Simulation summary

With PET-OMat-S (machine-learned potential), we obtain for the (11-20) surface of NiAs-type VP (P63/mmc) (11.0 Å film) a surface energy γ of 1.91 J m-2.
Calculations on the AlNiAg (110) surface (I4mm) (6.4-Å-thick slab) with r²SCAN (remark: doubtful: it includes the strain energy of another functional's geometry) yield a surface energy γ of 1.38 J m-2.
With MEAM (force field), we obtain for the hcp Ni (10-10) surface (P6_3/mmc) (4.2-Å-thick slab) a surface energy γ of 1.65 J m-2. Experiment gives Ni (Fm-3m) a mean surface energy of 2.3 J/m².
With r2SCAN+D3(BJ), we obtain for the GaCu2ScO4 (11-20) surface (P-3m1) (6.2-Å-thick slab) a surface energy γ of 1.25 J m-2.
Calculations on the ZnO (110) surface (F-43m) (11.3-Å-thick slab) with LDA (remark: doubtful: it includes the strain energy of another functional's geometry) yield a surface energy γ of 1.18 J m-2.
With GGA-PBEsol, we obtain for the pyrite-type ZnSe2 (110) surface (4.4-Å-thick slab) a surface energy γ of 0.35 J m-2.
With r²SCAN, we obtain for the (10-10) surface of AlInO3 (P63/mmc) (5.7 Å film) a surface energy γ of 1.02 J m-2.
With SevenNet-l3i5 (machine-learned potential), we obtain for the rutile VO2 (100) surface (6.8-Å-thick slab) a surface energy γ of 0.93 J m-2.
Calculations on the L21 AlAu2Mn (110) surface (6.8-Å-thick slab) with GGA-PBE yield a surface energy γ of 0.97 J m-2.
With r²SCAN, we obtain for the Co6ZrGe6 (10-11) surface (P6/mmm) (3.8-Å-thick slab) (remark: doubtful: it includes the strain energy of another functional's geometry) a surface energy γ of 1.56 J m-2.
With MACE-MPA-0 (machine-learned potential), we obtain for the BiInAg2Li4 (11-20) surface (R3m) (11.6-Å-thick slab) a surface energy γ of 0.53 J m-2.
With GGA-PBEsol, we obtain for the NbTaCN (11-20) surface (R3m) (7.8-Å-thick slab) a surface energy γ of 3.03 J m-2.
With LDA, we obtain for the (11-20) surface of ZrTiN2 (P-6m2) (4.6 Å film) (remark: doubtful: it includes the strain energy of another functional's geometry) a surface energy γ of 2.89 J m-2.
Calculations on the B2 CoHf (110) surface (11.0-Å-thick slab) with GGA-PBE (remark: not the ground state; doubtful: it includes the strain energy of another functional's geometry) yield a surface energy γ of 1.80 J m-2.
With GGA-PBE, we obtain for the ordered Mg0.5Zn0.5F2 (100) surface (P-42_1m) (9.5-Å-thick slab) a surface energy γ of 0.53 J m-2.
With GGA-PBEsol, we obtain for the ordered Zr0.5Ti0.5Si (010) surface (Pmn2_1) (13.5-Å-thick slab) (remark: doubtful: it includes the strain energy of another functional's geometry) a surface energy γ of 2.73 J m-2.
Calculations on the AlZnMn2 (110) surface (P4/mmm) (5.7-Å-thick slab) with GGA-PBEsol yield a surface energy γ of 2.07 J m-2.
With GGA-PBEsol, we obtain for the (100) surface of VNbO4 (P-421m) (9.4 Å film) a surface energy γ of 1.05 J m-2.
Calculations on the AlInNSb (11-20) surface (P3m1) (7.8-Å-thick slab) with GGA-PBE (remark: doubtful: it includes the strain energy of another functional's geometry) yield a surface energy γ of 0.11 J m-2.
With r²SCAN, we obtain for the Sn2Co (101) surface (I4/mcm) (10.2-Å-thick slab) a surface energy γ of 0.78 J m-2.
With GGA-PBEsol, we obtain for the TaTiSi4 (110) surface (F222) (8.3-Å-thick slab) a surface energy γ of 2.71 J m-2.
With EAM (force field), we obtain for the Pd2Pt3 (001) surface (C2/m) (4.4-Å-thick slab) a surface energy γ of 2.09 J m-2.
With GGA-PBE, we obtain for the Ga2NAs (11-20) surface (R3m) (5.4-Å-thick slab) a surface energy γ of 0.40 J m-2.
With GGA-PBE, we obtain for the (111) surface of NaTl-type LiZn (Fd-3m) (7.1 Å film) a surface energy γ of 0.72 J m-2.